near-interface Si dangling-bond defect backed by one N and two C at nitrided SiO₂ on 4H-SiC(11-20), 0.6 Å into the 4H-SiC from interface 1, total charge 0, reaction: Si• + HCl → Si-Cl + H
functional: RPBE
remark: one path at one site in one model; the products have a lower arrangement; not checked against measurements
reverse energy barrier: 0.44 eV

α-quartz SiO₂(0001) with 9.7 geminal OH groups per nm², etch step (*O)2SiF(OH) + HF(g) + H2O(g) → (*O)SiF2(OH) + *OH + H2O(g) (HF breaking the Si-O back bond, with H2O as the proton's relay), 1.44 nm² supercell
functional: RPBE//r2SCAN+rVV10
remark: r2SCAN+rVV10 missed its lab check on barriers; a higher saddle may lie on the way; the saddle covers only a later part of the step; the saddle covers only part of the step
reverse barrier from the adsorbed products: 0.76 eV

Si₃N₄(0001) (β phase) covered by NH₂ at 6.0 per nm² and NH at 6.0 per nm², etch step (*N)2(*NH)Si(NH2) + HF(g) + HF(g) → (*N)2(*NH)SiF + HF(g) + NH3(g) (HF replacing NH2, with a second HF as the proton's relay), 1.50 nm² supercell
functional: rev-vdW-DF2//r2SCAN+rVV10
remark: r2SCAN+rVV10 missed its lab check on barriers; a higher saddle may lie on the way; the saddle covers only a later part of the step; the saddle covers only part of the step
reverse barrier from the adsorbed products: 1.23 eV

Si dangling-bond defect of the N_2O≡Si type near the interface of Si₄O₅N₂ on Si(001), 1.9 Å into the amorphous Si4O5N2 from interface 1, total charge 0, reaction: Si• + H2O → Si-OH + H
functional: RPBE
remark: one path at one site in one model; an end point may not be fully relaxed; more than one step, with one saddle converged; not checked against measurements
reverse energy barrier: 0.50 eV

V_O near the a-HfO₂/a-In₂O₃ interface, 2.0 Å into the amorphous HfO2 from interface 1, total charge 0, reaction: the O vacancy + H2 → 2 H on its cations
functional: r2SCAN+rVV10
remark: one path at one site in one model; the H2 is bound to the site; a lower spin state wasn't relaxed; not checked against measurements
reverse energy barrier: 1.11 eV

Si DB with three O nearest neighbours near the Si(001)/SiO₂ interface (model #4), 3.3 Å into the amorphous SiO2 from interface 1, total charge 0, reaction: Si• + H2 → Si-H + H
functional: HISS
remark: one path at one site in one model; the products have a lower arrangement; the same calculation in HSE06 missed its lab check
reverse energy barrier: 0.33 eV
energy of reaction (final minus initial state): 0.19 eV

clean GaN(0001)-(2×2) with Ga adatoms, reaction SiH4(g) → SiH3* + H* (dissociative adsorption; SiH3 goes to the Ga adatom and H to the Ga rest atom) at an adatom and the nearest rest atom (bare Ga and bare Ga), 1.05 nm² supercell
functional: HSE06-D3(BJ)//r2SCAN+rVV10
remark: r2SCAN+rVV10 missed its lab check on barriers; other bonds change too; the product isn't quite the equation's
barrier for the reverse reaction: 1.20 eV

Ge(111):H (1 H per top Ge), etch step (*Ge)GeF3 + HF(g) → *GeH + GeF4(g) (HF breaking the last Ge-Ge back bond; once the site has reacted with 2 HF), cell area 1.25 nm²
functional: HSE06-D3(BJ)//r2SCAN+rVV10 with a ωB97M-V cluster correction
remark: r2SCAN+rVV10 missed its lab check on barriers; a barrierless path may exist; may include the relief of strain in an etched pit; other bonds change too
reverse barrier from an intermediate: 0.93 eV

V_O near the a-HfO₂/a-SiO₂ interface, 5.5 Å into the amorphous HfO2 from interface 1, total charge +1, reaction: H in the O vacancy → the vacancy + H on a nearby anion
functional: r²SCAN
remark: one path at one site in one model; the products have a lower arrangement; not checked against measurements
reverse energy barrier: 0.05 eV
energy of reaction (final minus initial state): 2.80 eV

defect-free O site near the all-amorphous interface of Al₂O₃ on InGaZnO₄, 1.6 Å into the amorphous InGaZnO4 from interface 2, total charge +1, reaction: O-H → H on another O, sought towards the channel's middle
functional: HSE06
remark: one path at one site in one model; an end point may not be fully relaxed; may include a change elsewhere in the stack; the products have a lower arrangement; not checked against measurements
reverse energy barrier: 0.48 eV

amorphous HfO₂ with 6.7 F/nm², etch step *HfF4 + HCl(g) → *HfF4-Cl + H (on 1 O) (HCl splitting its H-Cl bond), bonded neighbors of one Hf in the initial state: O (1.96, 2.03, 2.03 Å), F (2.16, 2.18, 2.25, 2.43 Å), lateral cell area 1.19 nm²
functional: RPBE//r2SCAN+rVV10
remark: not checked against measurements; a barrierless path may exist; a higher saddle may lie on the way; one patch of a glass that a learned potential made; one site of one small amorphous model; other bonds change too; the product isn't quite the equation's; the saddle covers only a later part of the step; the saddle covers only part of the step; the saddle may be that of another motion; the surface is metastable, as it has a lower form
reverse activation barrier, E_a,rev: 0.49 eV

Si(110):H (1 H per top Si), etch step (*Si)SiF3 + HF(g) → *SiH + SiF4(g) (HF breaking the last Si-Si back bond; once the site has reacted with 2 HF), cell area 1.25 nm²
functional: r2SCAN+rVV10
remark: this method missed its lab check on barriers; may include the relief of strain in an etched pit
reverse barrier from the adsorbed products: 4.14 eV

Ge dangling bond backed by two Si and one Ge near the interface of SiO₂ on relaxed Si₀.₅Ge₀.₅(001), 0.9 Å into the Si0.5Ge0.5 from interface 1, total charge 0, reaction: Ge• + H2O → Ge-OH + H
functional: LC-ωPBE
remark: one path at one site in one model; the released atom ends up bonded, not free; the products have a lower arrangement; not checked against measurements
reverse energy barrier: 0.56 eV
energy of reaction (final minus initial state): 0.69 eV

V_O near the a-HfO₂/a-In₃GaZn₂O₈ interface, 6.3 Å into the amorphous In3GaZn2O8 from interface 2, total charge +1, reaction: H in the O vacancy → the vacancy + H on a nearby anion
functional: HISS
remark: one path at one site in one model; may include a change elsewhere in the stack; the products have a lower arrangement; not checked against measurements
reverse energy barrier: 1.37 eV
energy of reaction (final minus initial state): 0.37 eV

vacant O site near the boundary between HfO₂/SiO₂ and a Si₀.₇₅Ge₀.₂₅(001) layer constrained to the in-plane Si lattice constant, 2.6 Å into the amorphous SiO2 from interface 1, the upper (001) face of Si0.75Ge0.25 against SiO2, total charge 0, reaction: among the atoms of Si-Si + H2, a step that breaks H-H and forms Hf-O, Si-H and Si-H
functional: HISS
remark: one path at one site in one model; a more direct path may be much lower; not checked against measurements
reverse energy barrier: 4.26 eV

N3≡Ga• dangling bond near the SiO₂/GaN polar-face interfaces, 0.7 Å into the GaN from interface 1, the Ga face, (0001), of GaN against SiO2, total charge +1, reaction: Ga-H + H on an anion → bare Ga + H2
functional: HISS
remark: one path at one site in one model; an end point may not be fully relaxed; the end is hardly a minimum; not checked against measurements
reverse energy barrier: 0.00 eV
energy of reaction (final minus initial state): 0.64 eV

V_O near the a-HfO₂/a-InGaZn₄O₇ interface, 0.8 Å into the amorphous HfO2 from interface 2, total charge 0, reaction: the O vacancy + H2 → 2 H on its cations
functional: HISS
remark: one path at one site in one model; may include a change elsewhere in the stack; not checked against measurements
reverse energy barrier: 1.63 eV

V_O near the a-ZrO₂/a-SiO₂ interface, 0.3 Å into the amorphous ZrO2 from interface 1, total charge +2, reaction: H in the O vacancy + H on a nearby anion → the vacancy + H2
functional: HISS
remark: one path at one site in one model; not checked against measurements
reverse energy barrier: 1.73 eV

near-interface O vacancy in Al₂O₃/GaN(0001), 1.1 Å into the amorphous Al2O3 from interface 2, the N face, (000-1), of GaN against Al2O3, total charge 0, reaction: among the atoms of the O vacancy + H2, a step that breaks O-Al, Al-O, Al-Al, Al-H and O-H and forms Al-O, Al-H, Al-H, Al-O, Al-H, Al-O and Al-H
functional: r2SCAN+rVV10
remark: one path at one site in one model; a more direct path may be much lower; not checked against measurements
reverse energy barrier: 2.34 eV

otherwise hydrogen-covered silicon (001)-(2×1) surface, reaction GeH3* + H* → GeH2* + H2(g) (elimination from an adsorbed fragment; the group's H leaves with the other site's H) at the two atoms of one dimer (Ge-GeH3 and Ge-H), 2.36 nm² supercell
functional: r2SCAN+rVV10
remark: not checked against measurements; may be too high, as the path was followed without spin; the path's product lies well above the lowest
reverse barrier from the adsorbed products: 0.03 eV
effective energy barrier including the desorption step (largest climb from any state to any later state): 2.22 eV

defect-free O site near the all-amorphous interface of HfO₂ on InGaZnO₄, 0.7 Å into the amorphous HfO2 from interface 2, total charge +1, reaction: O-H → H on another O, sought towards the channel's middle
functional: HSE06
remark: one path at one site in one model; not checked against measurements
reverse energy barrier: 0.67 eV

regular Ga-O bond near the a-HfO₂/a-InGa₃Zn₂O₈ interface, 2.2 Å into the amorphous InGa3Zn2O8 from interface 1, total charge 0, reaction: Ga-O + HF → Ga-F + H-O
functional: r2SCAN+rVV10
remark: one path at one site in one model; the bonds that change differ from those named; an end point may not be fully relaxed; more than one step, with one saddle converged; the path dips below its end; the products have a lower arrangement; not checked against measurements
reverse energy barrier: 0.61 eV

V_O near the a-Al₂O₃/a-InGaZn₄O₇ interface, 6.7 Å into the amorphous InGaZn4O7 from interface 2, total charge 0, reaction: the O vacancy + H2 → 2 H on its cations
functional: RPBE
remark: one path at one site in one model; the products have a lower arrangement; not checked against measurements
reverse energy barrier: 0.69 eV
energy of reaction (final minus initial state): 0.06 eV

•Si≡SiO2 dangling-bond center close to the interface between SiO₂ and (110)-oriented Si₀.₇₅Ge₀.₂₅ biaxially strained to Si, 1.4 Å into the amorphous SiO2 from interface 1, total charge 0, reaction: Si• + NH3 → Si-NH2 + H
functional: r²SCAN
remark: one path at one site in one model; the released atom ends up bonded, not free; an end point may not be fully relaxed; more than one step, with one saddle converged; the path dips below its end; not checked against measurements
reverse energy barrier: 0.70 eV

an O vacancy near the interface of amorphous SiO2 on amorphous InGaZnO4, 2.2 Å into the amorphous InGaZnO4 from interface 1, total charge +1, reaction: H in the O vacancy → the vacancy + H on a nearby anion
functional: HSE06
remark: one path at one site in one model; an end point may not be fully relaxed; may include a change elsewhere in the stack; the products have a lower arrangement; not checked against measurements
reverse energy barrier: 1.31 eV
energy of reaction (final minus initial state): 0.18 eV

dangling bond on an N atom bonded to two Si, near the Si₂N₂O–Si(001) interface, 0.9 Å into the amorphous Si2N2O from interface 1, total charge +1, reaction: among the atoms of N-H + H on an anion, a step that breaks Si-H, Si-Si, Si-H and N-H and forms Si-Si, Si-N and H-H
functional: HISS
remark: one path at one site in one model; a more direct path may be much lower; an end point may not be fully relaxed; more than one step, with one saddle converged; not checked against measurements
reverse energy barrier: 1.05 eV

V_O near the interface of Al₂O₃ with cation-terminated In₀.₅Ga₀.₅As(001), 2.0 Å into the amorphous Al2O3 from interface 1, the upper cation-terminated (001) face of In0.5Ga0.5As against Al2O3, total charge +1, reaction: H in the O vacancy → the vacancy + H on a nearby anion
functional: HSE06
remark: one path at one site in one model; the products have a lower arrangement; not checked against measurements
reverse energy barrier: 0.28 eV

Ti(0001) with 7.6 F/nm² on the terrace, etch step *TiF + *F → TiF2(g) (the Ti is an adatom, and takes F from the terrace), 1.19 nm² supercell
functional: r2SCAN+rVV10
remark: not checked against measurements; r2SCAN+rVV10's magnetism here may be an artefact
reverse barrier from the adsorbed products: 0.25 eV

a Si dangling bond (backed by three Si) near the interface of HfSiO4 on Si(001), 0.6 Å into the Si from interface 1, the upper (001) face of Si against HfSiO4, total charge 0, reaction: Si• + H2O → Si-OH + H
functional: r2SCAN+rVV10
remark: one path at one site in one model; the released atom ends up bonded, not free; an end point may not be fully relaxed; more than one step, with one saddle converged; the path dips below its end; the products have a lower arrangement; not checked against measurements
reverse energy barrier: 0.59 eV

V_O near the interface of amorphous HfO₂ deposited on monolayer WSe₂, 2.0 Å into the amorphous HfO2 from interface 1, total charge 0, reaction: the O vacancy + H2 → 2 H on its cations
functional: r2SCAN+rVV10
remark: one path at one site in one model; the H2 is bound to the site; a doubtful saddle; no saddle lies above both ends; not checked against measurements
reverse energy barrier: 1.71 eV

a Ga dangling bond (backed by three N) near the interface of Al2SiO5 on GaN(0001), 0.9 Å into the GaN from interface 1, the Ga face, (0001), of GaN against Al2SiO5, total charge 0, reaction: Ga• + HF → Ga-F + H
functional: RPBE
remark: one path at one site in one model; not checked against measurements
reverse energy barrier: 0.57 eV

Ga dangling bond (two As and one O neighbours) near the interface of Al₂O₃ on Ga-terminated GaAs(001), 0.8 Å into the GaAs from interface 1, the upper cation-terminated (001) face of GaAs against Al2O3, total charge 0, reaction: Ga-H + H′2 → Ga-H′ + HH′
functional: RPBE
remark: one path at one site in one model; a doubtful saddle; no saddle lies above both ends; not checked against measurements
reverse energy barrier: 0.96 eV